compound, system, method, remark, result
crystalline silicon (Fd-3m) with 9.2×10²⁰ cm⁻³ of boron impurities occupying 1.85% of the lattice sites, "periodic charge-neutral doping, pristine r2SCAN lattice constants, SOC not included", DFT (r2SCAN), not checked against measurements, E_VBM − EF 0.285 eV; E_CBM − EF 1.049 eV
heavily doped InAs (F-43m) with 3.12% substitution of As by Si ([Si] = 5.6×10²⁰ cm⁻³), "ordered doping with neutral centers, lattice parameters constrained to undoped r2SCAN+rVV10 values, excluding spin-orbit coupling", TASK on r2SCAN geometries, not checked against measurements, "VBM position above EF in the charged, jellium-compensated undoped cell with the same hole count 0.187 eV"
S-site-doped 2H-WS2 (P63/mmc) with an atomic ratio P/(S + P) of 1% (3.7×10²⁰ cm⁻³), "layered bulk crystal, periodic neutral dopants, pristine r2SCAN+rVV10 cell, no SOC", TASK on r2SCAN+rVV10 geometries, not checked against measurements, E_VBM − EF 0.253 eV; E_CBM − EF 1.581 eV
2H-WS2 (P63/mmc) with N on 1.56% of the S sites (5.7×10²⁰ cm⁻³), "bulk layered crystal, periodic array of neutral dopants, at the undoped r2SCAN+rVV10 lattice, no spin-orbit coupling", TASK on r2SCAN+rVV10 geometries, not checked against measurements, E_VBM − EF 0.273 eV; E_CBM − EF 1.546 eV
heavily doped InAs (F-43m) with 1.56% substitution of As by C ([C] = 2.8×10²⁰ cm⁻³), "ordered doping with neutral centers, lattice parameters constrained to undoped r2SCAN+rVV10 values, excluding spin-orbit coupling", LAK on r2SCAN geometries, not checked against measurements, depth of EF below the valence-band edge for rigid undoped-host bands with the same hole count 0.111 eV; g(EF) of the undoped host in the rigid-band model at equal hole concentration 3.8e+21 per eV per cm³
crystalline germanium (Fd-3m) with 3.4×10²⁰ cm⁻³ of aluminum impurities occupying 0.781% of the lattice sites, "periodic arrangement of neutral dopant atoms, undoped bulk r2SCAN cell dimensions, without spin-orbit coupling, E_CBM evaluated at L", LAK on r2SCAN geometries, not checked against measurements, "VBM position above EF in the charged, jellium-compensated undoped cell with the same hole count 0.208 eV"
heavily doped SiGe (F-43m) with 0.926% substitution of Ge by B ([B] = 2.2×10²⁰ cm⁻³), "ordered alloy, neutral dopants in a periodic supercell, undoped r2SCAN lattice parameters, without SOC", LAK on r2SCAN geometries, not checked against measurements, "VBM position above EF in the charged, jellium-compensated undoped cell with the same hole count 0.134 eV"
2H-MoSe2 (P63/mmc) with Ta on 4.17% of the Mo sites (6.7×10²⁰ cm⁻³), "bulk layered crystal, periodic array of neutral dopants, at the undoped r2SCAN+rVV10 lattice, no spin-orbit coupling", HSE06 on r2SCAN+rVV10 geometries, not checked against measurements; the sampled k-points may miss some valleys, "VBM position above EF in the charged, jellium-compensated undoped cell with the same hole count 0.320 eV"